Computed values

Task: estimate the r²SCAN ΔSCF on r²SCAN+rVV10 geometries result for a surface Ru atom (bonded to 6 Al and 4 Ru, and to Si and Cl of the adsorbate; 0.2 Å above the adsorbate-free surface's top heavy atom) beside reacted SiMe3Cl (split into C2H6Si (on Ru), CH3 (on Ru) and Cl (on Al and Ru)) on RuAl(110) (clean surface) (θ = 1.00 nm⁻²) (remark: its lab check passed, but had no case like this; other products may be lower).
Answer: ΔBE(Ru 3d5/2) vs. the substrate peak 0.29 eV, initial-state Ru 3d5/2 chemical shift referenced to the substrate signal 0.29 eV and final-state contribution to the Ru 3d5/2 core-level shift relative to the substrate peak 0.00 eV

Task: estimate the r²SCAN + T-matrix and Boltzmann transport result for the point defect N_i in diamond (C) (charge state +1, free-carrier scattering neglected, defect concentration 1 × 10²⁰ cm⁻³, T = 300 K, RTA) (remark: this method missed its lab check on dopants that give free carriers).
Answer: phonon frequency f_50 at 50% of the accumulated κ_ph 6.1 THz and Λ_ph at 50% cumulative κ_ph 380 nm

Q: What does r2SCAN give for Ag interstitial migration in W2C (P-31m)?
A: The Bader charge on Ag in the most stable configuration is -0.18 e, the magnetic moment of Ag in the lowest-energy state is 0.0 Bohr magnetons, the ground-state relaxation volume is 15.5 Å^3, the shortest Ag-C distance in the lowest-energy state is 2.30 Å and the shortest Ag-W distance in the lowest-energy state is 2.53 Å.

Q: What does r²SCAN+rVV10 give for an orthorhombic (Pca2_1) ZrO2(001) ferroelectric capacitor with N-terminated MoN(0001) electrodes at zero bias (8 cation layers thick, NiAs-type MoN strained to match the film, single domain with abrupt interfaces, polarization relative to cubic fluorite, layers numbered along the polarization direction) (remark: not checked against measurements; the electrode is strained by up to 7.6%; an electrode reconstructed)?
A: The average atoms-in-molecules (AIM) charge per cation in cation layer 7 is 2.68 e and the average atoms-in-molecules (AIM) charge per cation in cation layer 8 is 2.61 e.

Task: estimate the LC-ωPBE-D3(BJ)/SMD//B3LYP-D4 result for the solution-phase Si-Si bond oxidation of Si(SiH3)(OH)2-SiH3 (Si cluster model, oxidizer: H2O2, solvent: water) (reactants plus 3 explicit H2O, etchant conc. 1 M, multistep oxidative route) (remark: this method missed its lab check; the change with temperature is unreliable).
Answer: lg(k/s⁻¹) per bond from Eyring theory at 80 °C and c(etchant) = 1 mol/L -4.4

Q: What does r²SCAN-D4/SMD//B3LYP-D4 give for the Si–H bond-breaking reaction of silicon with HF in aqueous media (cluster model: Si(SiH3)(OH)2–H) (associative pathway, 3 additional explicit waters, etchant concentration 1 mol/L) (remark: this method missed its lab check)?
A: The Gibbs free energy of activation ΔG‡ at 25 °C for the greatest climb from the reactants or any previously reached minimum is 46.7 kJ/mol and the lg(k/s⁻¹) per bond from Eyring theory at 25 °C and c(etchant) = 1 mol/L is 4.6.

Task: estimate the ωB97M-V with measured sublimation enthalpies result for the reaction Ir(acac)(CO)2(g) + 27/2 H2O2(g) → Ir(s) + 7 CO2(g) + 17 H2O(g) (acac: acetylacetonate) (remark: this method missed its lab check).
Answer: enthalpy change of the reaction at 298 K -44.69 eV

Task: estimate the TASK result for vacant O site near the boundary between non-crystalline Al2O3 and non-crystalline InGaZn4O7 (d = 0.2 Å from interface 2 into a-InGaZn4O7, first shell 1 Al / 1 In / 1 Zn) (remark: one site in one model; the glass itself may hold the carrier; a lower structure may be missing; the same calculation in HSE06 missed its lab check).
Answer: trap energy E_T − E_V for the +2/0 transition, with respect to the a-InGaZn4O7 valence band 1.84 eV

Task: estimate the one-shot HSE06 on r²SCAN+rVV10 orbitals and geometries result for a freestanding (011)-oriented HfO2 thin film 8 cation layers thick, cut from the ferroelectric orthorhombic Pca2_1 phase (polar axis: c, adsorbed HCl: 1 per face, cell area: 37 Å²) (remark: not checked against measurements; it may have no barrier to the lower form; sensitive to the arrangement of H; only metastable; the k-mesh can miss a band edge).
Answer: ionization potential E_vac − E_VBM at the positively polarized surface 6.59 eV, ionisation energy I of the surface with negative bound charge 8.91 eV, EA (positive polar face) 2.65 eV, electron affinity (EA) on the face with negative polarisation charge 4.97 eV and calculated band gap (counting any surface states) 3.95 eV

Q: What does transition-state theory on rev-vdW-DF2//r²SCAN+rVV10 give for the reaction O-AlCl2* + H2O → O-AlCl(OH)* + HCl (co-reactant's ligand exchange; following O-H* + AlCl3 → O-AlCl2* + HCl; the grafted Al is bonded to one O and one OH of the surface) on amorphous InGaZnO4 with a surface OH concentration of 6.9 per nm² (1.16 nm² surface cell) (remark: r2SCAN+rVV10 missed its lab check on barriers; a higher saddle may lie on the way; one patch of a glass that a learned potential made; the barrier may be largely the molecule's release from another site; the products lie above the transition state)?
A: The lg(r/s⁻¹) per free surface site, gas → TS, 1 Torr, 100 °C is 1.0, the lg(r/s⁻¹) per free surface site, gas → TS, 1 Torr, 200 °C is 1.1, the lg(r/s⁻¹) per free surface site, gas → TS, 1 Torr, 300 °C is 1.2, the lg(r/s⁻¹) per free surface site, gas → TS, 1 Torr, 400 °C is 1.3, the log10(k/s⁻¹) from the adsorbed state at 100 °C is 1.9 and the log10(k/s⁻¹) from the adsorbed state at 200 °C is 4.1.

Task: estimate the rev-vdW-DF2//r²SCAN+rVV10 result for the etch step (*O)Si(OH)3 + H2O(g) → *OH + Si(OH)4(g) (H2O breaking the last Si-O back bond, with a neighbouring group of the surface as the proton's relay; once the site has reacted with 2 H2O) on amorphous SiO2 surface with a coverage of 4.1 OH/nm² (Si center with Si-O distances of 1.62, 1.63, 1.63 and 1.63 Å before reaction, 1.63 Å bond cleaved, 1.45 nm² simulation cell) (remark: not checked against measurements; one patch of a glass that a learned potential made; one site of one small amorphous model; the surface is metastable, as it has a lower form).
Answer: adsorption energy of the pre-reaction complex (negative if exothermic) -0.70 eV, ΔE_rxn with reactants and products at infinite separation 0.71 eV, energy of reaction from infinitely separated reactants to surface-bound products prior to desorption -0.17 eV and desorption energy E_des of the volatile product 0.88 eV

Task: estimate the r²SCAN+rVV10 result for (2×1)-reconstructed Si(100) carrying one H on every dimer atom and 1.7 adsorbed HCl/nm² (1.18 nm² surface cell) (remark: a rebuilt layer, which a real surface needn't reach; this method missed its lab check on level shifts).
Answer: modification-induced vacuum level shift, measured against the potential deep inside the slab 0.38 eV